| formula | symmetry | theory | result |
|---|---|---|---|
| KCuPuBr6 | C2/c | r2SCAN+U+rVV10 | EF-referenced center of mass of the occupied Pu 5f partial DOS -1.79 eV; Br 4p orbital occupancy per atom 5.4; EF-referenced center of mass of the occupied Br 4p partial DOS -2.59 eV |
| Sr₂CuO₂Cl | R3̄m, rhombohedral | DFT (r2SCAN) | B/G 2.71; longitudinal acoustic velocity 4.56 km s⁻¹; shear sound velocity 2.27 km s⁻¹; average sound velocity 2.55 km s⁻¹; Debye temperature 274 K; glass limit of κ_lat 0.66 W m-1 K-1 |
| Y2HfPt9 | P4/mmm | DFT (r2SCAN) | ε1 at 633 nm 26; ε″(633 nm) 28 |
| Na₄NpSe₅ | I4/m, tetragonal | r2SCAN+rVV10 | average Na Bader charge 0.85 e; average Np Bader charge 1.86 e; average Se Bader charge -1.05 e |
| ScIn2Se4 | R-3m | r2SCAN+rVV10 | resistivity–mean free path product along the worst axis 35.3 ×10⁻¹⁶ Ω m² |
| Li4LaBi2 | P42/mnm | DFT (r2SCAN) | local magnetic moment on Li 0.04 Bohr magnetons; local magnetic moment on La 0.19 Bohr magnetons |
| CaIn₂O₄ | Fd3̄m, cubic | DFT (r2SCAN) | In 5s orbital occupancy per atom 0.6; occupied In 5s band centre relative to the VBM -4.12 eV; In 5p orbital occupancy per atom 0.7; occupied In 5p band centre relative to the VBM -2.41 eV; O 2p orbital occupancy per atom 5.1; occupied O 2p band centre relative to the VBM -1.51 eV |
| La2Cu3Si3 | Amm2 | DFT (r2SCAN) | first-neighbor distance r(Cu–Si) 2.37 angstrom; dNN(Si–Si) 2.43 angstrom; first-neighbor distance r(La–Cu) 3.15 angstrom; first-neighbor distance r(La–Si) 3.16 angstrom |
| beta-Cs₂I₄O₁₁ | - | DFT (r2SCAN) | mean Cs Bader volume 38.3 Å³; mean I Bader volume 16.0 Å³; mean O Bader volume 17.2 Å³ |
| TiTa₈ | I4/mmm, tetragonal | DFT (r2SCAN) | Ti-site Vzz 0.35 ×10²¹ V/m²; electric field gradient asymmetry η at the titanium nucleus 0.01; abs(CQ) for Ti 2.11 MHz; highest ν_NQR(Ti) 0.452 MHz |
| AgInCr₄S₈ thiospinel | - | DFT (r2SCAN) | total magnetic moment per atom 0.86 μB/atom |
| La₄PtSe₂S | P2/m, monoclinic | r2SCAN+rVV10 | ħω_p (intraband, unscreened) 2.50 eV; smallest eigenvalue of the unscreened plasma frequency tensor 1.95 eV; lowest plasmon frequency 2.08 eV; energy width of the transparent range above the plasmon 0.00 eV; −Re(ε)/Im(ε) at a wavelength of 633 nm 0.17; total solar absorptance of an opaque surface 59 % |